Simulation summary

When Si-terminated PtSi(011) bearing an OH adlayer (axes b < a < c) (cell cross-section 1.58 nm^2) is calculated with r2SCAN+rVV10//rev-vdW-DF2 (remark: not checked against measurements; the surface itself rearranges; at best metastable in rev-vdW-DF2; may be far too high, as forms that rebuild the surface were set aside), the mean formation energy per adsorbate (12.7 per nm², against H2O(g) and H2(g)) is -0.95 eV. When cyclo[CH(Si)CHCHCHCH] adsorbed on Sc/Si-terminated ScSi(010) (axes c < a < b) is calculated with optB88-vdW//rev-vdW-DF2 (remark: the same calculation in rev-vdW-DF2 missed its lab check; some starts fell apart, so it may be short-lived), the formation energy (against SiH4(g), CH4(g) and H2(g)) is 4.69 eV.